DFT results

LAK on r2SCAN geometries gives an O atom (bonded to 3 In at 2.07 to 2.12 Å) in amorphous InGaZnO4 of low density (5.24 g/cm³) (defect-free, quenched sample 1) (remark: such values missed their lab check; a learned potential made the glass) a ¹⁷O C_Q of 4.17 MHz.

r2SCAN predicts that an O atom (bonded to 1 In, 1 Ga and 1 Zn; 3.51 Å from the defect) at interstitial H (charge -1; as H on metal; nearest metals Zn at 1.6 Å, Ga at 1.8 Å, Zn at 2.8 Å, Zn at 2.9 Å and Ga at 2.9 Å) in amorphous InGaZnO_x (In/Ga/Zn molar ratio 1/3/2) (remark: such values missed their lab check; a learned potential made the glass; usually not the lowest form at this charge) has a ¹⁷O C_Q of 4.81 MHz and an EFG tensor asymmetry of 0.70.